Computed values

optB88-vdW//r2SCAN+rVV10 gives the reaction Hf(NMe2)4 → C8H23HfN4* + H* (by C-H scission; Hf(NMe2)4 = tetrakis(dimethylamido)hafnium) at a full inhibitor layer of (dimethylamino)trimethylsilane (bound by SiMe3(NMe2) → SiC5H14N* + ½ H2; 2.0 per nm²) on clean W(110) (slab cell with a surface area of 1.48 nm²) (remark: not checked against measurements; an unconfirmed saddle; the inhibitors move aside, over an unknown barrier) a transition-state energy relative to the separated reactants of 0.12 eV, a barrier height measured from the adsorbed state of 1.02 eV and a change in transition-state energy due to the inhibitor (inhibited − uninhibited, most favorable site on each) of 3.05 eV.
optB88-vdW//r2SCAN+rVV10 predicts that the reaction Ru(EtCp)2 → Ru(EtCp)* + EtCp* (Ru(EtCp)2 = bis(ethylcyclopentadienyl)ruthenium) at a full inhibitor layer of aniline (bound by aniline → C6H6N* + ½ H2; 5.4 per nm²), less one molecule per cell, on bare Cu(111) (1.48 nm² cell) (remark: not checked against measurements; a surface atom is drawn up, over an unknown barrier; the top may be a constrained point on the way into the layer) has a transition-state energy relative to the separated reactants of 4.55 eV and a change in transition-state energy due to the inhibitor (inhibited − uninhibited, most favorable site on each) of 4.78 eV.
HSE06-D3(BJ)//r2SCAN+rVV10 predicts that the reaction HfCp(NMe2)3 → Hf(C5H5)(NMe2)2* + NMe2* (opening one of the surface's Si-O bonds; HfCp(NMe2)3 = (cyclopentadienyl)tris(dimethylamido)hafnium) on dehydrated amorphous SiO2 with 1.4 free OH groups per nm² and strained, exposed Si atoms (slab cell with a surface area of 1.45 nm²) (remark: r2SCAN+rVV10 missed its lab check on barriers; a lower path may exist; an unconfirmed saddle; one patch of a glass that a learned potential made; the slab has a lower form) has a transition-state energy relative to the separated reactants of -2.37 eV.
r2SCAN+rVV10 predicts that the reaction Hf(NMe2)4 → C8H23HfN4* + H* (by C-H scission; Hf(NMe2)4 = tetrakis(dimethylamido)hafnium) at a full inhibitor layer of N,N-dimethylaniline (bound by PhNMe2 → C8H10N* + ½ H2; 1.9 per nm²) on bare Ru(0001) (1.57 nm² cell) (remark: not checked against measurements; the inhibitors move aside, over an unknown barrier) has a transition-state energy relative to the separated reactants of 0.52 eV, a barrier height measured from the adsorbed state of 1.46 eV, a change in transition-state energy due to the inhibitor (inhibited − uninhibited, most favorable site on each) of 4.10 eV and an energy change of reaction from isolated reactants to adsorbed products of 0.05 eV.
r2SCAN+rVV10 predicts that the reaction MoOF4 → MoOF3* + F* at a full inhibitor layer of acetylacetone (enol) (bound by Hacac → C5H7O2* + ½ H2; 3.4 per nm²) on TiN(100) (clean surface) (slab cell with a surface area of 1.78 nm²) (remark: not checked against measurements) has a transition-state energy relative to the separated reactants of -0.40 eV, a change in transition-state energy due to the inhibitor (inhibited − uninhibited, most favorable site on each) of 3.65 eV and an energy change of reaction from isolated reactants to adsorbed products of -1.56 eV.
rev-vdW-DF2//r2SCAN+rVV10 gives the reaction O-H* + MoOCl4 → O-MoOCl3* + HCl at a full inhibitor layer of butylphosphonic acid (bound by BuPO3H2 + OH* → PC4H10O3* + H2O; 5.4 per nm²) on amorphous Al2O3 with 7.2 OH per 100 Å² of surface (slab cell with a surface area of 1.11 nm²) (remark: not checked against measurements; from a constrained structure, not a true saddle; one patch of a glass that a learned potential made; the reference layer relaxed to a lower form; the slab has a lower form) a transition-state energy relative to the separated reactants of 8.61 eV, a barrier height measured from the adsorbed state of 9.04 eV and a change in transition-state energy due to the inhibitor (inhibited − uninhibited, most favorable site on each) of 9.60 eV.
ωB97M-V//r2SCAN+rVV10 gives the reaction O-H* + Hf(NMe2)4 → O-Hf(NMe2)3* + HNMe2 (Hf(NMe2)4 = tetrakis(dimethylamido)hafnium) at a full inhibitor layer of aniline (bound by aniline + OH* → C6H6N* + H2O; 2.3 per nm²), less one molecule per cell, on monoclinic ZrO2(-111), hydroxylated (4.5 bridging OH per nm²) (slab cell with a surface area of 1.33 nm²) (remark: not checked against measurements; other bonds change too) a transition-state energy relative to the separated reactants of -2.30 eV, a change in transition-state energy due to the inhibitor (inhibited − uninhibited, most favorable site on each) of 0.33 eV, an energy change of reaction from isolated reactants to adsorbed products of -2.44 eV and a reaction energy to the fully separated products, referenced to the separated reactants of -2.57 eV.
rev-vdW-DF2 on r2SCAN+rVV10 geometries gives the reaction Si-O + HBr → Si-Br + H-O of one molecule with one Si-O bond in organosilicate glass (SiCOH) with 25% of its bridges as Si-CH2-Si (Si32C16O48H32 model) (at one Si–O–Si linkage of 131°, 1.62 Å breaking bond selected for a low-energy final state, target Si bonded to 4 O, leaving O to 2 Si) (remark: barely checked against measurements; the glass is a bond-switching model; probably about 0.2 eV too low, to judge by coupled cluster on molecules; the highest of 2 saddles) a transition-state energy relative to the gas-phase molecule and pristine glass of 1.40 eV and an activation barrier ΔE‡ referenced to the molecule's most stable precursor state at the bond of 1.84 eV.